compound	system	theory	remark	result
splitting of chemisorbed AlHCl2 into adsorbed AlHCl and a chlorine adatom on Al-terminated RuAl(100)	-	optB88-vdW//rev-vdW-DF2	this method puts whole depositions too far uphill	reaction energy (each species adsorbed separately) 0.34 eV
reaction C5H6* → C5H5* + H* on the Mo(321) surface	-	r2SCAN+rVV10//rev-vdW-DF2	not checked against measurements	reaction energy (each species adsorbed separately) -1.17 eV
CHNH(ads) → HCN(ads) + H(ads) on the Rh(111) surface	-	r2SCAN+rVV10//rev-vdW-DF2	not checked against measurements; the slab's lower magnetic state isn't used	reaction energy (each species adsorbed separately) 0.15 eV
pristine Pt(111)	reaction Mo(MeCp)(CO)2(NO) → C8H6MoNO3* + H* (by C-H scission; Mo(MeCp)(CO)2(NO) = dicarbonyl(methylcyclopentadienyl)(nitrosyl)molybdenum), 1.07 nm² surface unit cell	rev-vdW-DF2//r2SCAN+rVV10	not checked against measurements; its electronic state is in doubt	reaction energy (from the separated reactants to the adsorbed products) -2.40 eV